{"compound": "reaction Ni(acac)2* + H* → Ni(acac)* + Hacac* on Si-terminated NiSi2(111)", "system": "Hacac: acetylacetone (enol), acac: acetylacetonate", "method": "r2SCAN+rVV10//rev-vdW-DF2", "remark": "the same calculation in rev-vdW-DF2 missed its lab check; the path may rise further; only an estimate, as no saddle converged", "E_a relative to separately adsorbed reactants [eV]": 1.13}
{"compound": "polar orthorhombic (Pca21) ZrO2 with Zn on 9.38% of the cation sites and compensating vacancies on 4.69% of the O sites", "system": "stress-free, one quasi-random Zr29Zn3O61 cell", "method": "r2SCAN", "tr(ε^S)/3 (static, relative)": 25.0, "ε_a at fixed strain (static, long axis)": 22.2, "ε_22(0), electronic plus ionic, at fixed strain": 25.5, "ε_33^S (static, polar axis c)": 27.4}
{"compound": "low-density amorphous InGaZnO4 (5.24 g/cm³)", "system": "Zn atom (bonded to 4 O; 3.61 Å from the defect) at an O vacancy holding two H (charge +2; as one H on metal and a hydroxyl; the missing O was bonded to 2 Ga and 1 Zn; nearest metals Ga at 1.8 Å, Zn at 2.0 Å, Ga at 2.7 Å, Zn at 3.1 Å and Zn at 3.6 Å)", "method": "HSE06 on r2SCAN geometries", "remark": "such values missed their lab check; a learned potential made the glass", "C_Q(⁶⁷Zn) [MHz]": 16.8}
{"compound": "amorphous SiO2 surface with an OH density of 4.1 nm⁻²", "system": "reaction [C6H6N]* + MoO2Cl2 → Cl* + [C6H6N]MoO2Cl at a full inhibitor layer of aniline (bound by aniline + OH* → C6H6N* + H2O; 3.4 per nm²), less one molecule per cell,, 1.45 nm² cell, gas at 10 Pa", "method": "transition-state theory on rev-vdW-DF2//r2SCAN+rVV10", "remark": "not checked against measurements; one patch of a glass that a learned potential made; the slab has a lower form; with estimated vibrations", "log10 of the site-normalized net reaction rate in s⁻¹ at 250 °C, with competing channels neglected": -10.4, "log10 of the site-normalized net reaction rate in s⁻¹ at 400 °C, with competing channels neglected": -8.2, "log10 of the site-normalized net reaction rate in s⁻¹ at 550 °C, with competing channels neglected": -6.7}
{"compound": "ZnO (P63mc) with B on 6.25% of the Zn sites (2.6×10²¹ cm⁻³)", "system": "periodic array of neutral dopants, at the undoped r2SCAN lattice, site symmetry 3m", "method": "r2SCAN", "remark": "not checked against measurements", "mean B nearest-neighbour bond length [angstrom]": 1.540, "d_min(B–NN) [angstrom]": 1.527, "maximum nearest-neighbor (NN) distance d_max of B [angstrom]": 1.544, "displacement of the B atom from its ideal lattice site [angstrom]": 0.04, "mean undoped-host bond length at the substitution site [angstrom]": 1.973}
{"compound": "thermal ALD of Rh on Rh(111) from RhCp(CO)2, then H2O2", "system": "doses: 10 Pa for 2 s then 100 Pa for 10 s, with 5 s purges", "method": "a mean-field microkinetic model on r2SCAN+rVV10//rev-vdW-DF2 (worse than guessing on published processes)", "remark": "this model missed its lab check; depends on steps whose barriers are unknown; the model has no sink for the precursor's carbon, so any that stays limits growth; the slab's lower magnetic state isn't used; self-limited growth, with solid C favoured", "net growth per cycle (GPC) of Rh at 200 °C [atoms/nm²]": 0.19}
{"compound": "SiH3SiH + H⁺ dissociation channel of isolated Si2H5⁺", "method": "ωB97M-V//ωB97X-D3(BJ)", "remark": "not checked against measurements", "energy of dissociation at 0 K [eV]": 8.86}
{"compound": "ordered Hf0.5Zr0.5O2", "space_group": "Pc", "system": "Cu_Hf, polar orthorhombic phase, Hf and Zr in alternate (001) planes, charge +1, spin 2, about C1 symmetry, nucleus: Zr with 7 O at 2.04 to 2.30 Å, 3.62 Å from the atom with the most spin", "method": "r2SCAN on HSE06 geometries", "remark": "hardly checked against measurements for such a metal; this charge is never the stable one; a lower, rearranged state exists; the isotropic part lacks core polarization; in a test radical the isotropic part was over 25% off the all-electron value", "Zr-91 spin-dipolar hyperfine constant A_dip (A∥ = A_iso + 2A_dip) [MHz]": -0.72}